1. LiLuTl2 (P4/mmm): isotropic Eliashberg theory in PBEsol, with spin-orbit coupling superconducting critical temperature Tc (isotropic Migdal–Eliashberg, SOC included) 0.4 K